SiO2 (amorphous, dried, strained exposed Si, 1.4 free OH/nm²), MoOCl4 adsorbed, 1.45 nm² periodic slab model
functional: transition-state theory on HSE06-D3(BJ)//r²SCAN+rVV10
remark: not checked against measurements; one patch of a glass that a learned potential made; the slab has a lower form
Arrhenius activation energy of molecular desorption (250 °C): 0.82 eV
log10 of the rate constant of molecular desorption in s⁻¹ (150 °C): 7.7
log10 of the rate constant of molecular desorption in s⁻¹ (250 °C): 9.6
log10 of the rate constant of molecular desorption in s⁻¹ (350 °C): 10.8
log10 of the rate constant of molecular desorption in s⁻¹ (450 °C): 11.7

bare Mo(110), iodoethane adsorbed, 1.12 nm² cell
functional: transition-state theory on rev-vdW-DF2//r²SCAN+rVV10
remark: this method missed its lab check on desorption
Arrhenius activation energy of molecular desorption (250 °C): 1.33 eV
log10 of the rate constant of molecular desorption in s⁻¹ (150 °C): 0.4
log10 of the rate constant of molecular desorption in s⁻¹ (250 °C): 3.4
log10 of the rate constant of molecular desorption in s⁻¹ (350 °C): 5.5
log10 of the rate constant of molecular desorption in s⁻¹ (450 °C): 6.9

bare W(110), butyl(dimethylamino)dimethylsilane adsorbed, 1.13 nm² cell
functional: transition-state theory on rev-vdW-DF2//r²SCAN+rVV10
remark: this method missed its lab check on desorption; crowded by its periodic images
Arrhenius activation energy of molecular desorption (250 °C): 1.39 eV
log10 of the rate constant of molecular desorption in s⁻¹ (150 °C): 3.7
log10 of the rate constant of molecular desorption in s⁻¹ (250 °C): 6.9
log10 of the rate constant of molecular desorption in s⁻¹ (350 °C): 9.1
log10 of the rate constant of molecular desorption in s⁻¹ (450 °C): 10.6

bare amorphous HfO2 substrate, butanethiol adsorbed, 1.19 nm² periodic slab model
functional: transition-state theory on r²SCAN+rVV10
remark: one patch of a glass that a learned potential made
Arrhenius activation energy of molecular desorption (250 °C): 1.61 eV
log10 of the prefactor of molecular desorption in s⁻¹ (250 °C): 18.3
log10 of the rate constant of molecular desorption in s⁻¹ (150 °C): -1.0
log10 of the rate constant of molecular desorption in s⁻¹ (250 °C): 2.7
log10 of the rate constant of molecular desorption in s⁻¹ (350 °C): 5.2
log10 of the rate constant of molecular desorption in s⁻¹ (450 °C): 7.0